First-principles data

Formula  System  Theory  Remark  Result
reaction Al(CH3CH(CH2)CH3)3* → Al(CH3CH(CH2)CH3)2* + CH3CH(CH2)CH3* on Al-terminated RuAl(100) precovered with 1.9 acac per nm²  1.61 nm² cell, acac: acetylacetonate  harmonic transition-state theory on RPBE//rev-vdW-DF2  the barrier may be too high, as the path starts above the reactants' lowest state; only an estimate, as no saddle converged; may be too fast, as any rise to the separated fragments isn't counted; the reactant is unbound in this method, so this means little  log₁₀ of the forward rate constant kf (s⁻¹) at 200 °C 4.5; log₁₀ of the forward rate constant kf (s⁻¹) at 300 °C 5.9; log₁₀ of the forward rate constant kf (s⁻¹) at 400 °C 6.8
clean (0001) surface of ruthenium  band of the bend of CH bonded to two C and two Ru (mixed with the bend of CH bonded to two C and Ru; C-C stretch of CH bonded to two C and Ru; the 2nd highest in wavenumber of 3 such; one mode per cell) at the reacting site after the step RuCp2 → C10H9Ru* + H* (RuCp2 dissociates at a C-H bond of a ring), 1.0 nm² surface cell  PBEsol  not checked against measurements; the product may have lower forms  IR intensity per cell from the dynamic dipole normal to the surface 0.0 km/mol
hydroxylated (-111) surface of monoclinic HfO2, bearing 2.3 terminal and 2.3 bridging OH groups per square nanometre  reaction O-AlMe(OiPr)* + H2O → O-Al(OH)(OiPr)* + CH4 (co-reactant's ligand exchange; following O-H* + AlMe2(OiPr) → O-AlMe(OiPr)* + CH4; the grafted Al is bonded to one O and one OH of the surface), 1.31 nm² supercell  HSE06-D3(BJ)//r²SCAN+rVV10  not checked against measurements  precursor-state adsorption energy before reaction (negative = bound) -1.32 eV; reaction energy after desorption of the gaseous product, relative to the separated reactants -1.33 eV; energy of reaction from isolated reactants to adsorbed products, before any product desorbs -1.65 eV; energy of desorption of the gaseous product 0.33 eV
a-In–Ga–Zn–O with cation ratio In:Ga:Zn = 2:1:2  O atom (bonded to 1 In, 1 Ga and 2 Zn; 3.66 Å from the defect) at an O vacancy with one H 2.2 Å away (charge -1; as H on metal; the missing O was bonded to 2 In and 1 Zn; the metals nearest to the vacant site are Zn at 1.7 Å, In at 2.0 Å, In at 2.4 Å, Zn at 2.9 Å and Ga at 3.5 Å)  r2SCAN  not checked against measurements; a learned potential made the glass; metals trap two of the electrons, and in HSE06 such forms are almost never as stable as charge +1; without the cell's charged background, about 0.2 eV higher per unit of positive charge; with the core hole its sign may differ  ΔEB(O 1s, initial state) with respect to the pristine-film O average 0.33 eV; initial-state contribution to the O 1s binding energy shift, referenced to the same atom with no defect present 0.04 eV
initially clean, unterminated 4H-SiC(11-20) after adsorbing 11.2 nm⁻² of Cl  removal of one surface atom as CCl4(g), 1.07 nm² supercell  RPBE//r²SCAN+rVV10  not checked against measurements; a rebuilt layer, which a real surface needn't reach; an upper bound  E_rem, lowest value among the sites found, any ligands sourced from the surface 6.50 eV
reaction Al(EtCp)I* → AlI* + (EtCp)* on Al-terminated NiAl(100)  -  RPBE//rev-vdW-DF2  this method puts whole depositions too far uphill; an adsorbate's ring lies on the surface, and has nearly left its metal  reaction energy with each species adsorbed separately -1.46 eV
initially bare Si(100), with buckled dimers (p(2×2)), then modified (added Br: 8.5 per nm²)  recoil ejection of SiBr3 from the surface, kick along the outward normal to the group SiBr3 as a whole, which has 1 Si-Si bond to the surface and whose Si lies 1.48 Å below the highest atom, 1.18 nm² cell at 0 K  r2SCAN  -  length of its Si-Si bond to the surface (before the kick) 2.40 Å; mean silicon-bromine bond length within the group before the kick 2.21 angstrom; sum of Bader charges over the group's atoms prior to recoil -0.16 e
clean Si(001)-2×1 terminated by a monolayer of Sb  neutral Te atom on Si's site, 2.36 nm² supercell  rev-vdW-DF2//r²SCAN+rVV10  r2SCAN+rVV10 missed its lab check  segregation energy from the ninth to the second atomic layer, negative if favourable -0.79 eV; energy change on moving the atom from the ninth to the third layer, between dimer rows -0.08 eV; segregation energy from layer 9 to layer 4 (beneath a dimer row), negative if favorable 0.23 eV; sixth-layer segregation energy, referenced to the ninth layer, negative if favourable -0.05 eV